DFT results

| Formula | Space group | Functional | Site magnetic moment (max.) [μ_B] | Saturation magnetic polarisation Js [T] | Energy gain of the FM state over the most stable alternative spin configuration [meV per magnetic atom] |
|---|---|---|---|---|---|
| BiNb2O7 | P2_1/c | r2SCAN+rVV10 | 0.56 | 0.00 | -3 |